First-principles data

| compound | case | method | remark | quadrupole coupling C_Q of ¹⁷O [MHz] |
|---|---|---|---|---|
| amorphous InGaZnO4 of low density (5.24 g/cm³) | O atom (bonded to 1 Ga and 2 Zn; 2.81 Å from the defect) at interstitial H (charge -1; as H on metal; nearest metals Zn at 1.6 Å, Zn at 1.8 Å, Zn at 3.3 Å, Ga at 3.4 Å and Ga at 3.7 Å) | LAK on r2SCAN geometries | such values missed their lab check; a learned potential made the glass; usually not the lowest form at this charge; the sign means little, as η is near 1 | 3.93 |